[GGA-PBE] Ba2GaNbO6 (Pmm2) (remark: doubtful): reciprocal of the direction-averaged inverse hole effective mass = 1.488 m_e
[GGA-PBEsol] TlPbBr3 (Pm-3m), constrained to the KPbBr3 lattice: reciprocal of the direction-averaged inverse hole effective mass = 0.134 m_e, Hill shear modulus = 6.46 GPa, polycrystalline Young's modulus (Hill) = 17.54 GPa, second-order elastic constant C11 = 51.03 GPa, second-order elastic constant C12 = 5.27 GPa
[GGA-PBE] Lu4AlNbO10 (Cc), +4.5% equibiaxial strain in (001), other strain components zero: reciprocal of the direction-averaged inverse hole effective mass = 6.142 m_e, mean biaxial stress (tension positive) = 5.977 GPa
[GGA-PBEsol] Mg3Se2S (Cmc21), +1.5% biaxial strain in the (010) plane: reciprocal of the direction-averaged inverse hole effective mass = 0.595 m_e, elastic strain energy = 2.252 meV/atom, mean biaxial stress (tension positive) = 0.993 GPa